Simulation summary

Within PBEsol on HSE06 geometries, a defect pair of F on the O site and Hf on the Y site in cubic Y2O3 in Ia-3 (charge -1, spin 1/2, on the Y site with 6 O at a mean 2.28 Å, about C1 symmetry, nucleus: Y with 5 O at 2.22 to 2.36 Å and 1 F at 2.32 Å, with the most spin) (remark: hardly checked against measurements for such a metal; the orbital term is left out, and may be large; the isotropic part lacks core polarization) is found to have an isotropic hyperfine constant a of yttrium-89 of -54.9 MHz and a ⁸⁹Y uniaxial hyperfine constant (A∥ − a_iso)/2 of -2.81 MHz.